Simulation summary

Calculations on CH3C(C)CHC(C)CH3 on Ru(0001) with r2SCAN+rVV10//rev-vdW-DF2 (remark: the same calculation in rev-vdW-DF2 missed its lab check) yield a formation energy relative to CH4(g) and H2(g) of 5.23 eV.